Computed values

1. Si: the Si(001) surface with 1 Sb, 1 Si and 3 H added, structure a7790f: PBEsol net change in energy since the start -0.37 eV